Calculated properties

Compound & Case & Functional & Remark & IAO atomic charge of silicon in the electronic ground state [e] \\
\hline
(110)Si/SiO2 structure & Si atom (bonded to 1 O at 1.61 Å and 3 Si at 2.33 Å; bonded to the added O; 6.4 Å into the Si from the interface) at interstitial O (charge 0; 7.9 Å into the Si from the interface) in a stack & HSE & one small model of the interface & 0.57 \\